First-principles data

[r2SCAN+rVV10] CuSn2O3 (space group P-1): crystal density = 7.32 g/cm³, energy relative to the most stable decomposition products = 56 meV/atom, cohesive energy Ec = 4.68 eV per atom, total density of states (TDOS) at EF = 0.09 per eV per atom
[r2SCAN meta-GGA] V3O4 (space group Fd-3m): crystal density = 4.83 g/cm³, energy relative to the most stable decomposition products = 3 meV/atom, cohesive energy Ec = 6.18 eV per atom
[r2SCAN+U] NaMnOF2 (space group Cmcm): crystal density = 3.65 g/cm³, energy relative to the most stable decomposition products = 57 meV/atom
[r2SCAN meta-GGA] HfTi2C2 (space group R-3m): crystal density = 7.53 g/cm³, energy relative to the most stable decomposition products = 71 meV/atom, cohesive energy Ec = 7.03 eV per atom, total density of states (TDOS) at EF = 0.55 per eV per atom